Crystal  Method  Distance to the nearest Au atom (at the easiest hop's saddle) [Å]  Height above the clean surface's outermost atom (at the easiest hop's saddle) [Å]  Bader charge (at the easiest hop's saddle) [e]  Magnitude of its Hirshfeld spin moment (at the easiest hop's saddle) [μB]
a single Ag adatom on Au(100)  r2SCAN+rVV10  2.63  2.07  0.26  0.00